Computed values

The reaction Si-Si + H2S → Si-SH + H-Si of one molecule with one Si-Si bond in hydrogenated amorphous silicon (a-Si:H) containing 10% hydrogen (H<sub>12</sub>Si<sub>108</sub> supercell) (at one reaction site screened for a low transition-state energy, with a 2.39 Å bond, first shell of attacked Si: 4 Si, of leaving Si: 4 Si at 94°, 120° and 124° from that bond) was studied in PBE0-D3(BJ) on r²SCAN+rVV10 geometries (remark: barely checked against measurements; a learned potential made the glass; other bonds change too; some cells of the glass have a lower form; probably about 0.2 eV too low, to judge by coupled cluster on molecules), where its transition-state energy (relative to the free gas and the empty glass) equals 0.66 eV.
The ligand transfer F* + CH3COCl → Cl* + CH3COF, which hands Cl to a top Zn atom (originally bonded to 4 F and 1 O) on fluorinated wz-ZnO(10-10), 11.9 F nm⁻² (A = 1.34 nm² per surface cell) was studied in HSE06-D3(BJ)//r²SCAN+rVV10 (remark: r2SCAN+rVV10 missed its lab check on barriers; a higher saddle may lie on the way; the barrier may be largely the molecule's release from another site; the surface is metastable, as it has a lower form), where its transition-state energy (relative to the separated reactants) equals -0.21 eV and its reverse barrier (from the adsorbed products) equals 0.86 eV.
The etch step (*Ge)SiBr3 + Br(g) → *Ge• + SiBr4(g) (Br• breaking the last Si-Ge back bond, from the Si side) on H-terminated Ge(111) with one H per top-layer Ge atom (A = 1.25 nm² per surface cell) was studied in RPBE//r²SCAN+rVV10 (remark: r2SCAN+rVV10 missed its lab check on barriers; a barrierless path may exist; its electronic state is in doubt; semilocal DFT tends to lower or remove radicals' barriers; without the halogen atom's spin-orbit coupling), where its transition-state energy (relative to the separated reactants) equals -0.01 eV.
The reaction Ga-O + H2O → Ga-OH + H-O of one molecule with one Ga-O bond in InGaZnO<sub>4</sub> glass (at one typical 1.84 Å bond of the attacked GaO4 unit, leaving O shared by 2 Ga and 1 Zn, its other bonds at 115° and 122° to this one) was studied in rev-vdW-DF2 on r²SCAN+rVV10 geometries (remark: barely checked against measurements; a learned potential made the glass; other bonds change too; probably about 0.2 eV too low, to judge by coupled cluster on molecules; the search is unsure in glasses with a metal; the attacked bond doesn't fully break; a higher saddle may lie on the way), where its transition-state energy (relative to the free gas and the empty glass) equals 1.82 eV.
Within PBE0-D3(BJ) on r²SCAN+rVV10 geometries, the reaction Si-C + CH3OH → Si-OCH3 + H-C of one molecule with one Si-C bond in amorphous SiOCN containing 11 atomic percent hydrogen (modeled as Si<sub>40</sub>O<sub>40</sub>N<sub>18</sub>C<sub>10</sub>H<sub>14</sub>) (r(Si–C) = 1.91 Å, one bond selected for low E<sub>TS</sub>, attacked Si CN = 1 (O) + 3 (C), leaving C CN = 4 (Si), θ(Si–C–Si) = 106°/107°/122° to this bond) (remark: barely checked against measurements; the glass is a bond-switching model; probably about 0.2 eV too low, to judge by coupled cluster on molecules) is found to have a transition-state energy (relative to the free gas and the empty glass) of 1.19 eV and an activation barrier (from the molecule's lowest state beside the bond) of 1.77 eV.
Within r²SCAN+rVV10, the reaction Nb-O + NH3 → Nb-NH2 + H-O of one molecule with one Nb-O bond in amorphous Nb2O5 (at one 1.84 Å bond picked for a low transition state, with the attacked Nb bonded to 5 O, and the leaving O to 2 Nb at an angle of 132° to the bond) (remark: barely checked against measurements; a learned potential made the glass; other bonds change too; probably about 0.2 eV too low, to judge by coupled cluster on molecules; the search is unsure in glasses with a metal) is found to have a transition-state energy (relative to the free gas and the empty glass) of -0.27 eV and an activation barrier (from the molecule's lowest state beside the bond) of 1.20 eV.
The reaction Si-O + HCl → Si-Cl + H-O of one molecule with one Si-O bond in amorphous Si4O5N2 (at one 1.64 Å bond picked as typical, with the attacked Si bonded to 3 O and 1 N, and the leaving O to 2 Si at an angle of 117° to the bond) was studied in PBE0-D3(BJ) on r²SCAN+rVV10 geometries (remark: barely checked against measurements; a learned potential made the glass; probably about 0.2 eV too low, to judge by coupled cluster on molecules), where its transition-state energy (relative to the free gas and the empty glass) equals 1.78 eV and its activation barrier (from the molecule's lowest state beside the bond) equals 0.91 eV.
Within PBE0-D3(BJ) on r²SCAN+rVV10 geometries, the reaction Se-Se + CH3OH → Se-OCH3 + H-Se of one molecule with one Se-Se bond in GeSe<sub>2</sub> glass (at one 2.38 Å bond picked for a low transition state, with the attacked Se bonded to 1 Ge and 1 Se, and the leaving Se to 1 Ge and 1 Se at an angle of 96° to the bond) (remark: barely checked against measurements; a learned potential made the glass; probably about 0.2 eV too low, to judge by coupled cluster on molecules; a higher saddle may lie on the way; counted from a lower form of the glass) is found to have a transition-state energy (relative to the free gas and the empty glass) of 1.49 eV.
Within r²SCAN on r²SCAN+rVV10 geometries, the reaction Si-O + CH3OH → Si-OCH3 + H-O of one molecule with one Si-O bond in Si<sub>28</sub>B<sub>6</sub>P<sub>4</sub>O<sub>75</sub> model of BPSG with three B and two P for every 14 Si (arithmetic mean across 3 typical bonds) (remark: barely checked against measurements; the glass is a bond-switching model; probably about 0.2 eV too low, to judge by coupled cluster on molecules; at some sites a higher saddle may lie on the way) is found to have a transition-state energy (relative to the free gas and the empty glass) of 2.05 eV and an activation barrier (from the molecule's lowest state beside the bond) of 1.57 eV.
Within PBE0-D3(BJ) on r²SCAN+rVV10 geometries, the reaction Si-O + HCl → Si-Cl + H-O of one molecule with one Si-O bond in amorphous HfSiO4 (at one 1.65 Å bond picked as typical, with the attacked Si bonded to 4 O, and the leaving O to 1 Si and 2 Hf at angles of 125° and 137° to the bond) (remark: barely checked against measurements; a learned potential made the glass; probably about 0.2 eV too low, to judge by coupled cluster on molecules; the search is unsure in glasses with a metal; the highest of 2 saddles; leaves out any barrier to the bond's final parting) is found to have a transition-state energy (relative to the free gas and the empty glass) of 2.66 eV and an activation barrier (from the molecule's lowest state beside the bond) of 1.70 eV.
The reaction O-H* + TiBr4 → O-TiBr3* + HBr (first ligand exchange) on anatase TiO<sub>2</sub>(001) with a terminal hydroxyl coverage of 4.7 OH/nm² (lateral cell area of 1.28 nm²) was studied in r²SCAN+rVV10 (remark: this method missed its lab check on barriers; a lower path may exist), where its transition-state energy (relative to the separated reactants) equals -0.12 eV and its reverse barrier (from an intermediate) equals 0.30 eV.
The reaction Si-CH3 + H2S → Si-SH + CH4 of one molecule with one Si-CH3 bond in Si<sub>40</sub>C<sub>44</sub>H<sub>60</sub> model of a-SiC:H at 42 at% H (for one 1.89 Å Si–C bond giving a low product, where the attacked Si has 4 C nearest neighbours and the leaving C has 3 H and 1 Si at 104°, 109° and 122° to the bond) was studied in rev-vdW-DF2 on r²SCAN+rVV10 geometries (remark: barely checked against measurements; the glass is a bond-switching model; probably about 0.2 eV too low, to judge by coupled cluster on molecules; the highest of 2 saddles), where its transition-state energy (relative to the free gas and the empty glass) equals 1.91 eV and its activation barrier (from the molecule's lowest state beside the bond) equals 1.89 eV.
Within rev-vdW-DF2 on r²SCAN+rVV10 geometries, the reaction W-O + NH3 → W-NH2 + H-O of one molecule with one W-O bond in WO<sub>3</sub> glass (representative 1.69 Å W–O bond, attacked W with 6 O neighbours, leaving O with 1 W neighbours) (remark: barely checked against measurements; a learned potential made the glass; its cells are open ones, with large voids; probably about 0.2 eV too low, to judge by coupled cluster on molecules; the search is unsure in glasses with a metal; the attacked bond doesn't fully break) is found to have a transition-state energy (relative to the free gas and the empty glass) of 0.90 eV.
The reaction Si-O + HCl → Si-Cl + H-O of one molecule with one Si-O bond in densified SiO<sub>2</sub> glass (arithmetic mean across 3 typical bonds) was studied in PBE0-D3(BJ) on r²SCAN+rVV10 geometries (remark: barely checked against measurements; the glass is a bond-switching model; probably about 0.2 eV too low, to judge by coupled cluster on molecules; at some sites the attacked bond doesn't fully break), where its transition-state energy (relative to the free gas and the empty glass) equals 2.40 eV and its activation barrier (from the molecule's lowest state beside the bond) equals 1.20 eV.
The reaction C=C + HBr → C(Br)-CH of one molecule with one C=C bond in a-C:H network whose H atomic fraction is 36% (represented by C<sub>96</sub>H<sub>54</sub>) (min. found across such bonds) was studied in PBE0-D3(BJ) on r²SCAN+rVV10 geometries (remark: barely checked against measurements; the glass is a bond-switching model; probably about 0.2 eV too low, to judge by coupled cluster on molecules), where its transition-state energy (relative to the free gas and the empty glass) equals 0.42 eV.
The reaction Na-O + NH3 → Na-NH2 + H-O of one molecule with one Na-O bond in Na<sub>2</sub>Si<sub>2</sub>O<sub>5</sub> glass (one bond, 2.2 Å, low-TS and low-product site, attacked Na: 3 O, leaving O: 1 Si, 2 Na, at 87° and 145° to the bond) was studied in rev-vdW-DF2 on r²SCAN+rVV10 geometries (remark: barely checked against measurements; a learned potential made the glass; other bonds change too; probably about 0.2 eV too low, to judge by coupled cluster on molecules; the search is unsure in glasses with a metal; includes a lasting rearrangement of the glass), where its transition-state energy (relative to the free gas and the empty glass) equals 0.57 eV.
The reaction Si-O + NH3 → Si-NH2 + H-O of one molecule with one Si-O bond in boron-doped amorphous silica (4 B per 15 Si, Si<sub>30</sub>B<sub>8</sub>O<sub>72</sub> supercell) (at one 1.63 Å bond picked for a low transition state and for a low product, with the attacked Si bonded to 4 O, and the leaving O to 1 B and 1 Si at an angle of 137° to the bond) was studied in PBE0-D3(BJ) on r²SCAN+rVV10 geometries (remark: barely checked against measurements; the glass is a bond-switching model; probably about 0.2 eV too low, to judge by coupled cluster on molecules), where its transition-state energy (relative to the free gas and the empty glass) equals 0.30 eV and its activation barrier (from the molecule's lowest state beside the bond) equals 0.57 eV.
The reaction Si-O + NH3 → Si-NH2 + H-O of one molecule with one Si-O bond in amorphous CaMgSi2O6 (lowest found in a search over such bonds) was studied in r²SCAN on r²SCAN+rVV10 geometries (remark: barely checked against measurements; a learned potential made the glass; probably about 0.2 eV too low, to judge by coupled cluster on molecules; the search is unsure in glasses with a metal), where its transition-state energy (relative to the free gas and the empty glass) equals 1.36 eV.
Within r²SCAN+rVV10, the reaction Si-C + HBr → Si-Br + H-C of one molecule with one Si-C bond in amorphous SiOC (9 at.% C, no H, modeled as Si<sub>42</sub>C<sub>10</sub>O<sub>64</sub>) (one representative site: d(Si–C) = 1.89 Å, attacked Si neighbors 2 O + 2 C, leaving C neighbors 4 Si, ∠Si–C–Si = 82°, 112°, 120° from this bond) (remark: barely checked against measurements; the glass is a bond-switching model; probably about 0.2 eV too low, to judge by coupled cluster on molecules) is found to have a transition-state energy (relative to the free gas and the empty glass) of 2.94 eV and an activation barrier (from the molecule's lowest state beside the bond) of 3.37 eV.
Within rev-vdW-DF2 on r²SCAN+rVV10 geometries, the reaction Si-O + CH3OH → Si-OCH3 + H-O of one molecule with one Si-O bond in porous organosilica glass (SiCOH) with Me/Si = 2/3 (simulation cell: Si<sub>27</sub>C<sub>18</sub>O<sub>45</sub>H<sub>54</sub>) (for cleavage of one 1.61 Å bond selected for a low transition-state energy, where the attacked Si has 4 O neighbors and the departing O has 2 Si neighbors, with an Si–O–Si angle of 148°) (remark: barely checked against measurements; the glass is a bond-switching model; probably about 0.2 eV too low, to judge by coupled cluster on molecules) is found to have a transition-state energy (relative to the free gas and the empty glass) of 0.69 eV and an activation barrier (from the molecule's lowest state beside the bond) of 0.94 eV.
Within r²SCAN+rVV10, the etch step Cl(g) → Cl (on its neighbour Si), with none of the surface's bonds parted (the first reaction of Cl• near the Si-Si back bond of (*GeCl)(*Si)2SiCl) on Si<sub>0.5</sub>Ge<sub>0.5</sub>(100)-2×1 capped with one Cl per dimer atom (near the site: one Si atom starts bonded to Si at 2.35, Ge at 2.38, Ge at 2.40, Ge at 2.40 Å, 1.22 nm² cell) (remark: this method missed its lab check on barriers; another bond may react more easily; its electronic state is in doubt; one random arrangement of the alloy; semilocal DFT tends to lower or remove radicals' barriers; the etchant has already bound at the start; the saddle may be that of another motion; without the halogen atom's spin-orbit coupling) is found to have a transition-state energy (relative to the separated reactants) of -1.55 eV.
Within rev-vdW-DF2 on r²SCAN+rVV10 geometries, the reaction Si-N + H2 → Si-H + H-N of one molecule with one Si-N bond in amorphous Hf2Si2O5N2 (at one 1.69 Å bond picked as typical, with the attacked Si bonded to 2 O and 2 N, and the leaving N to 3 Si at angles of 120° and 151° to the bond) (remark: barely checked against measurements; a learned potential made the glass; other bonds change too; probably about 0.2 eV too low, to judge by coupled cluster on molecules; the search is unsure in glasses with a metal; the attacked bond doesn't fully break) is found to have a transition-state energy (relative to the free gas and the empty glass) of 2.53 eV and an activation barrier (from the molecule's lowest state beside the bond) of 2.78 eV.
The reaction Si-O + HF → Si-F + H-O of one molecule with one Si-O bond in La<sub>2</sub>Si<sub>2</sub>O<sub>7</sub> glass (at a typical Si–O–Si linkage of 118°, breaking bond 1.66 Å, target Si bonded to 4 O, leaving O to 2 Si) was studied in rev-vdW-DF2 on r²SCAN+rVV10 geometries (remark: barely checked against measurements; a learned potential made the glass; other bonds change too; probably about 0.2 eV too low, to judge by coupled cluster on molecules; the search is unsure in glasses with a metal; the highest of 2 saddles; the attacked bond doesn't fully break), where its transition-state energy (relative to the free gas and the empty glass) equals 0.64 eV.
Within PBE0-D3(BJ) on r²SCAN+rVV10 geometries, the reaction Si-O + CH3OH → Si-OCH3 + H-O of one molecule with one Si-O bond in glassy phosphosilicate network of composition Si<sub>32</sub>P<sub>4</sub>O<sub>74</sub> with 0.125 P atoms per Si (at a typical Si–O–Si linkage of 131°, breaking bond 1.62 Å, target Si bonded to 4 O, leaving O to 2 Si) (remark: barely checked against measurements; the glass is a bond-switching model; probably about 0.2 eV too low, to judge by coupled cluster on molecules) is found to have a transition-state energy (relative to the free gas and the empty glass) of 1.85 eV and an activation barrier (from the molecule's lowest state beside the bond) of 2.07 eV.
The reaction N2H4 → NHNH2* + H* (dissociative adsorption) on adsorbate-free Ti(0001) (lateral cell area of 1.19 nm²) was studied in r²SCAN+rVV10 (remark: this method missed its lab check on barriers; r2SCAN+rVV10's magnetism here may be an artefact), where its transition-state energy (relative to the separated reactants) equals -1.22 eV and its reverse barrier equals 2.54 eV.
Within r²SCAN on r²SCAN+rVV10 geometries, the reaction S-S + NH3 → S-NH2 + H-S of one molecule with one S-S bond in GeS<sub>2</sub> glass (at one 2.05 Å bond picked for a low transition state and for a low product, with the attacked S bonded to 1 S and 1 Ge, and the leaving S to 1 S and 1 Ge at an angle of 104° to the bond) (remark: barely checked against measurements; a learned potential made the glass; other bonds change too; probably about 0.2 eV too low, to judge by coupled cluster on molecules) is found to have a transition-state energy (relative to the free gas and the empty glass) of 0.67 eV.
Within r²SCAN+rVV10, the reaction Sn-O + NH3 → Sn-NH2 + H-O of one molecule with one Sn-O bond in amorphous SnO2 (at one 2.06 Å bond picked as typical, with the attacked Sn bonded to 5 O, and the leaving O to 3 Sn at angles of 119° and 131° to the bond) (remark: barely checked against measurements; a learned potential made the glass; other bonds change too; probably about 0.2 eV too low, to judge by coupled cluster on molecules; the search is unsure in glasses with a metal) is found to have a transition-state energy (relative to the free gas and the empty glass) of 2.66 eV and an activation barrier (from the molecule's lowest state beside the bond) of 0.74 eV.
Within PBE0-D3(BJ) on r²SCAN+rVV10 geometries, the reaction La-O + NH3 → La-NH2 + H-O of one molecule with one La-O bond in La<sub>2</sub>O<sub>3</sub> glass (one La–O bond (2.55 Å, chosen for a low saddle-point energy), La under attack 6-fold coordinated by O, leaving O 4-fold by La at 89°, 94° and 122° to the bond) (remark: barely checked against measurements; a learned potential made the glass; other bonds change too; probably about 0.2 eV too low, to judge by coupled cluster on molecules; the search is unsure in glasses with a metal; the attacked bond doesn't fully break) is found to have a transition-state energy (relative to the free gas and the empty glass) of -0.14 eV.
Within HSE06-D3(BJ)//r²SCAN+rVV10 with a ωB97M-V cluster correction, the etch step (*N)2(*NH)SiBr + HF(g) + H2O(g) → (*N)2(*NH)SiF + HBr(g) + H2O(g) (HF replacing Br, with H2O as the proton's relay) on β-phase Si<sub>3</sub>N<sub>4</sub> (0001) surface functionalized with NH<sub>2</sub> at 6.0 groups/nm² and NH at 6.0 groups/nm² (1.50 nm² slab model) (remark: r2SCAN+rVV10 missed its lab check on barriers; a higher saddle may lie on the way; the saddle covers only part of the step) is found to have a transition-state energy (relative to the separated reactants) of 0.54 eV.
Within PBE0-D3(BJ) on r²SCAN+rVV10 geometries, the reaction Si-CH3 + HBr → Si-Br + CH4 of one molecule with one Si-CH3 bond in organosilica glass (SiCOH) with Si:CH3 = 3:1 (model composition Si<sub>30</sub>C<sub>10</sub>O<sub>55</sub>H<sub>30</sub>) (at a typical Si–C linkage of 1.83 Å, target Si bonded to 3 O and 1 C, leaving C to 3 H and 1 Si, with Si–C–X angles of 109°, 111° and 112°) (remark: barely checked against measurements; the glass is a bond-switching model; probably about 0.2 eV too low, to judge by coupled cluster on molecules) is found to have a transition-state energy (relative to the free gas and the empty glass) of 1.79 eV and an activation barrier (from the molecule's lowest state beside the bond) of 2.01 eV.
Within PBE0-D3(BJ) on r²SCAN+rVV10 geometries, the reaction Si-O + NH3 → Si-NH2 + H-O of one molecule with one Si-O bond in ZrSiO<sub>4</sub> glass (for cleavage of an individual 1.64 Å Si–O bond chosen for a low-lying transition state, target Si bearing 4 O, departing O shared by 1 Si and 2 Zr at 100° and 137° to that bond) (remark: barely checked against measurements; a learned potential made the glass; other bonds change too; probably about 0.2 eV too low, to judge by coupled cluster on molecules; the search is unsure in glasses with a metal) is found to have a transition-state energy (relative to the free gas and the empty glass) of 0.23 eV.
Within rev-vdW-DF2 on r²SCAN+rVV10 geometries, the reaction Sn-O + NH3 → Sn-NH2 + H-O of one molecule with one Sn-O bond in amorphous ZnSnO3 (mean over 3 typical bonds) (remark: barely checked against measurements; a learned potential made the glass; probably about 0.2 eV too low, to judge by coupled cluster on molecules; the search is unsure in glasses with a metal; at some sites the attacked bond doesn't fully break; a higher saddle may lie on the way; at some sites the energy may include a settling of the glass; at some sites it includes a lasting rearrangement of the glass) is found to have a transition-state energy (relative to the free gas and the empty glass) of 2.56 eV.